| Formula | System | Theory | Remark | ΔE$_{elec}$ of reaction [eV] | Gibbs free energy change at 200 °C for gaseous reactants and products each at 1 bar [eV] | Gibbs free energy change at 300 °C for gaseous reactants and products each at 1 bar [eV] | Gibbs free energy change at 400 °C for gaseous reactants and products each at 1 bar [eV] |
|---|---|---|---|---|---|---|---|
| reaction MoOF4(g) + 2 Al(CH3)3(g) → Mo(s) + 2 Al(CH3)F2(g) + CO(g) + 3 CH4(g) | - | r2SCAN+rVV10//rev-vdW-DF2 | this method missed its lab check, putting depositions too far uphill | -4.09 | -5.76 | -6.10 | -6.43 |
| reaction Ru(EtCp)(dmpd)(g) + 14 (CH3)2NNH2(g) → Ru(s) + 14 CH3NCH2(g) + 14 HCN(g) + 24 H2(g) | dmpd: 2,4-dimethylpentadienyl | rev-vdW-DF2 | this method missed its lab check, putting depositions too far uphill | 26.83 | -5.84 | -11.20 | -16.63 |